DFT results

With r2SCANh, we obtain for BaSr4O5 in R-3m an ε_inf of 3.47, a lowest optical phonon frequency at Γ of 56 cm^-1 and a maximum zone-center phonon frequency with LO-TO splitting of 466 cm^-1.

With r2SCANh, we obtain for S4 Sn1 Zn2 in I-42m an ε_inf of 5.34, a lowest optical phonon frequency at Γ of 98 cm^-1 and a maximum zone-center phonon frequency with LO-TO splitting of 384 cm^-1.

With r2SCAN0, we obtain for Be1 Te4 Zn3 in P-43m an ε_inf of 6.82, a lowest optical phonon frequency at Γ of 62 cm^-1 and a maximum zone-center phonon frequency with LO-TO splitting of 435 cm^-1.

Calculations on chalcopyrite ZnSiP2 in I-42d with r2SCANh yield an ε_inf of 8.93, a lowest optical phonon frequency at Γ of 110 cm^-1 and a maximum zone-center phonon frequency with LO-TO splitting of 521 cm^-1. In experiments on it, the electronic permittivity is 9.26 (in the basal plane, 300 K, infrared reflectivity).